With ωB97X-D3(BJ), we obtain for the reactant complex of the gas-phase ligand exchange Ta(CH3)Cl4 + Al(CH3)3 → Ta(CH3)2Cl3 + Al(CH3)2Cl (singlet) a Ta-Cl internuclear distance for the bond broken in going from reactants to products of 2.37 Å, a Mayer bond order (MBO) of the Ta–Cl bond cleaved during the reaction of 0.92, an Al-C internuclear distance for the bond broken in going from reactants to products of 1.97 Å, a Mayer bond order (MBO) of the Al–C bond cleaved during the reaction of 1.04, a d(Ta–C) for the bond formed by the reaction of 4.04 Å and a tantalum-carbon bond order from Mayer analysis for the bond that the reaction forms of 0.02.
With DFT-HSE06, we obtain for a single oxygen vacancy near the interface between (100)-oriented orthorhombic HfO2 and the amorphous SiO2 beneath it (depth 0.3 Å into o-HfO2 measured from interface 1, 2 Hf + 1 Si coordination) (remark: one site in one model) an integrated spin density in charge state +2 of 0.00 μB and a shortest distance between neighbouring atoms across the vacancy, Si-Hf, charge state +2 of 3.73 Å.
With r2SCAN ΔSCF on r2SCAN+rVV10 geometries, we obtain for an F atom (bonded to Si, and to Hf of the surface) of intact adsorbed SiMe3F on hydroxylated monoclinic HfO2(-111), with 2.3 terminal OH and 2.3 bridging OH per nm² (coverage 0.76 per nm²) (remark: its lab check passed, but had no case like this; at best metastable, as a reacted form is lower) a F 1s binding energy (referenced to the vacuum level of the adsorbate-free surface, calibrated to one measured line) of 692.24 eV.
With r2SCAN+rVV10//rev-vdW-DF2, we obtain for H loss from cyclo[C(CH2O)CHCHCHCH]* to the surface, giving cyclo[C(CHO)CHCHCHCH]* + H*, on Ir(100) (remark: the same calculation in rev-vdW-DF2 missed its lab check) an activation barrier relative to the adsorbed reactant of 0.76 eV.
Calculations on the etch step (*O)3Si(NH2) + H2O(g) → (*O)2Si(NH2)(OH) + *OH (H2O breaking the Si-O back bond) on (101) α-cristobalite SiO2 bearing 4.9 NH2 groups per nm² (supercell cross-section 1.63 nm²) with r2SCAN+rVV10 (remark: the surface is metastable, as it has a lower form; charges from the smooth valence density) yield a q_Bader(TS) summed over the atoms from the gas of -0.13 e and a total Bader charge of the gas-derived atoms in the adsorbed product state of -0.15 e.
With r2SCAN+rVV10 on r2SCAN geometries, we obtain for (0001) cleavage through a layer of substitutional Ta on Ru sites in Ru (P63/mmc) (15.79 Ta atoms/nm² (1 per primitive in-plane cell), charge-neutral supercell, cleaved between atomic layers 2.13 Å apart) (remark: not checked against measurements; may be of another magnetic state) a change in rigid work of separation per Ta atom relative to the pure crystal of -0.03 eV, a rigid-block cohesive strength estimated at the separation of maximum traction in r2SCAN of 41.0 GPa and a relative change in maximum cleavage stress with respect to the pristine crystal, estimated at the separation where the r²SCAN traction peaks of -0.2 %.
With r2SCAN on PBEsol geometries, we obtain for substitutional Fe on the Mo site at the 1/2⟨111⟩ 71° mixed dislocation in Mo (Im-3m) (Burgers vector b = 1/2⟨111⟩, ξ = ⟨111⟩, glide on (110), linear defect density of 1 per 8.1 Å) (remark: this method missed its lab check in other metals) a defect–dislocation binding energy, positive for attraction of 0.73 eV.
Calculations on the Al_Zr–Ge_Zr center in monoclinic ZrO2 (charge -1, atom: O with 1 Al at 1.92 Å and 2 Zr at 2.13 to 2.17 Å, 1.9 Å from the defect) with DFT-r2SCAN yield a ground-state Bader charge of O of -1.41 e and a Bader charge difference Δq of O (defective minus pristine crystal) of -0.05 e.
Calculations on the band of the in-plane vibration of H bonded to three Rh (the higher in wavenumber of 2 such; one mode per cell) at the reacting site before the step OMe* + H* → MeOH (earlier: MeOH dissociates at a bond to H) on bare Rh(111) (1.0 nm² cell) with rev-vdW-DF2 (remark: not checked against measurements) yield an IR intensity per cell with the field normal to the surface of 0.1 km/mol.
With HSE06-D3(BJ)//r2SCAN+rVV10, we obtain for the etch step (*Ge)GeF3 + HF(g) → *GeH + GeF4(g) (HF breaking the last Ge-Ge back bond; once the site has reacted with 2 F2) on Ge(100)-(2×1), with one F on each dimer atom (1.28 nm² cell) (remark: r2SCAN+rVV10 missed its lab check on barriers; may include the relief of strain in an etched pit; other bonds change too) a reverse barrier from the adsorbed products of 1.69 eV.
Calculations on gaseous AsH(NEtMe)2 (name: bis(ethylmethylamino)arsine) with binary-encounter-Bethe (BEB) theory on Hartree-Fock orbitals with an ωB97M-V threshold (remark: not checked against measurements) yield a ⟨σ_ion v⟩ for Maxwellian electrons at kT_e = 2 eV of 7.9e-16 m³/s, a ⟨σ_ion v⟩ for Maxwellian electrons at kT_e = 3 eV of 5.4e-15 m³/s, a ⟨σ_ion v⟩ for Maxwellian electrons at kT_e = 5 eV of 3.2e-14 m³/s and a ⟨σ_ion v⟩ for Maxwellian electrons at kT_e = 10 eV of 1.7e-13 m³/s.
With r2SCAN on HSE06 geometries, we obtain for the complex formed by a sulfur substitutional on carbon and a vanadium substitutional on silicon in 4H-SiC (P63mc) (4H polytype, charge +1, spin 1, on the quasi-cubic site of C and the quasi-cubic site of Si, about C3v symmetry, nucleus: V with 4 C at 1.98 to 2.48 Å and 1 S at 2.31 Å, part of the defect and with the most spin) an integrated spin magnetization in the atom's Voronoi volume of 1.706 electrons.
With DD-r2SCAN, we obtain for C_O in alpha-Al2O3 (R-3c) (total magnetization (μB): 0 for q = +6, 1 for q = +5, metastable minimum for q = +6) (remark: it has rearranged away from the named sites; one charge is never the lowest (negative U); the same atoms are lower as another defect; an unsure charge correction; such barriers missed their lab check, and real ones can be far lower) a height of the crossing point above the initial-state minimum in the configuration coordinate diagram, hole capture at q = +5 of 0.05 eV and an activation barrier for capture of a hole at charge +5, Marcus model of 0.04 eV.
Calculations on the cleavage of the Si–O bond in the Al silicate model cluster SiF3-OAl(OH)2(H2O) by aqueous H3PO4 (plus 3 explicit H2O, etchant conc. 1 M, proceeding associatively) with ωB97M-V/SMD//B3LYP-D4 (remark: this method missed its lab check; includes the metal's uptake of water; the metal may hold too few waters; forms with a further bridge, which can be much lower, were left out) yield an electronic energy ΔE of the third reaction intermediate (adduct) measured from the separated reactants of -122.6 kJ/mol, a TS4 electronic energy for the H-transfer step referenced to the reactants at infinite separation of -79.3 kJ/mol, an electronic energy of the fourth intermediate (an adduct) with respect to the isolated reactants of -123.4 kJ/mol, an electronic energy of the fifth transition state relative to the separated reactants (Si-O breaks and H transfer) of -72.5 kJ/mol and a relative electronic energy of the product complex (separated reactants set to zero) of -109.4 kJ/mol.
Calculations on an O atom (bonded to 1 In and 2 Ga; 2.75 Å from the defect) at an O vacancy (charge 0; the missing O was bonded to 2 Ga and 2 Zn; nearest metals Zn at 1.5 Å, Ga at 1.5 Å, Zn at 2.3 Å, Ga at 2.3 Å and Ga at 3.5 Å) in amorphous In-Ga-Zn oxide (In:Ga:Zn = 1:3:2) with DFT-r2SCAN (remark: such values missed their lab check; a learned potential made the glass) yield an oxygen-17 quadrupolar coupling C_Q of 4.88 MHz and an EFG asymmetry parameter η of 0.57.
With detailed balance with unit sticking on optB88-vdW//rev-vdW-DF2, we obtain for Ni(iPr-amd)2 adsorbed on Ni/Si-terminated NiSi(010) (axes b < a < c) (iPr-amd: N,N'-diisopropylacetamidinate) (remark: the same calculation in rev-vdW-DF2 missed its lab check on binding energies; the surface itself rearranges) a log10 of the rate constant for desorption in s⁻¹ at 200 °C of -18.2, a log10 of the rate constant for desorption in s⁻¹ at 300 °C of -11.2 and a log10 of the rate constant for desorption in s⁻¹ at 400 °C of -6.3.
Calculations on the C_O–Sn_Ga center in β-Ga2O3 (charge state +1, O site with 3 Ga neighbours at 1.84–1.94 Å and Ga site with 6 O neighbours at 1.94–2.07 Å) with DFT-r2SCAN yield a Bader atomic charge at a single O site (distance to defect centre: 3.2 Å) of -1.30 e, a Bader atomic charge at a single Ga site (distance to defect centre: 3.3 Å) of 2.00 e, a mean QTAIM charge q(O) of 2 atoms 3.7 Å from the centre of the defect of -1.30 e and a Bader atomic charge at a single Ga site (distance to defect centre: 4.0 Å) of 1.97 e.
With DFT-r2SCAN, we obtain for a near-interface Si dangling bond with two O and one Si back-bonds at SiO2 on Si(001) (model 2) (0.9 Å into the amorphous SiO2 from interface 1, total charge 0, reaction: Si-H + NH3 → Si-NH2 + H2) (remark: one path at one site in one model; not checked against measurements) a forward activation energy of 1.22 eV, an Ea,rev of 0.77 eV and an energy change of the reaction (products minus reactants) of 0.46 eV.
With HISS, we obtain for chlorine substituting for oxygen in amorphous gallium zinc oxide with Ga:Zn = 5:1 (mean value over the sites) (remark: a learned potential made the glass; not checked against measurements; a lower hop is often missed; one hop doesn't show how mobile it is) a lowest Em for one Cl hop, q = +1 of 1.65 eV.
With RPBE on rescaled r2SCAN geometries, we obtain for a free-standing (101) nanofilm (thickness 1.12 nm) of CuAl2 (I4/mcm) (18 atomic layers thick, terminated on each side by Al 0.34 Å above the next Cu plane before relaxation, ordered top-side O adsorption at 4.3×10¹⁴ atoms/cm², [010] transport at 300 K) (remark: not checked against measurements; for the clean film: partly reconstructed from the ideal cut) a ballistic conductance normalized to the clean-film value in the same crystallographic direction of 0.847.
Calculations on AuAl2 (Fm-3m) (fluorite-type structure, in shear on (111) along [11-2], other stresses relaxed) with DFT-r2SCAN (remark: past the first instability in r2SCAN) yield a lowest Christoffel eigenvalue ρv² over all propagation directions at 21% shear strain of -2.3 GPa.
With r2SCAN on HSE06 geometries, we obtain for Li on Al's site in wurtzite AlN (P63mc) (charge 0, spin 1, about Cs symmetry, nucleus: Al with 4 N at 1.87 to 1.91 Å, 1.91 Å from the atom with the most spin) (remark: the isotropic part lacks core polarization) an isotropic ²⁷Al HFCC of -11.4 MHz and a ²⁷Al anisotropic hyperfine constant b (A∥ = a + 2b) of 0.56 MHz.
With rev-vdW-DF2 on r2SCAN+rVV10 geometries, we obtain for the reaction Si-O + HCl → Si-Cl + H-O of one molecule with one Si-O bond in Al2SiO5 (amorphous) (one reaction site chosen for a low transition state: 1.57 Å bond, attacked Si 4-fold coordinated by O, leaving O linked to 1 Si and 1 Al at 134° from the bond) (remark: the same calculation in r2SCAN+rVV10 missed its lab check on reaction energies; a learned potential made the glass; other bonds change too; the search is unsure in glasses with a metal; the attacked bond doesn't fully break; includes a lasting rearrangement of the glass) a ΔEr with respect to the isolated gas molecule and the empty glass host (exothermic if < 0) of 0.28 eV.
With DFT (LDA), we obtain for layered hexagonal AlN, held flat, with Zr substituted on 6.25% of cation sites and 2.08% of cation sites left vacant for charge compensation (-3% biaxial strain relative to the wurtzite phase's (0001) plane, one Al44Zr3N48 SQS cell) (remark: not checked against measurements) an energy relative to the wz film of 524.6 meV per formula unit.
With PBEsol on HSE06 geometries, we obtain for Se on As's site next to interstitial H in zinc-blende GaAs (F-43m) (charge +1, spin 1/2, about C3v symmetry, nucleus: Ga with 1 H at 1.69 Å and 3 As at 2.42 Å, 3.45 Å from the atom with the most spin) (remark: this charge is never the stable one) an integrated spin magnetization in the atom's Voronoi volume of 0.122 electrons.